## gaseous MnCp(CO)2(N2)⁺, doublet, cation of: dicarbonyl(cyclopentadienyl)(dinitrogen)manganese
ωB97X-D3(BJ) results
widest angle at manganese between Mn–C and Mn–N bonds: 96 deg
Cp–Mn–N bond angle: 126 deg